Simulation summary

Within r²SCAN, Au4PbSiP4 (space group Amm2) (remark: doubtful: it includes the strain energy of another functional's geometry) is found to have a formation enthalpy of -0.03 eV/atom.
Within GGA-PBE, AlNbO2Se2 (space group Cmmm) (remark: doubtful: it includes the strain energy of another functional's geometry) is found to have a formation enthalpy of -1.38 eV/atom.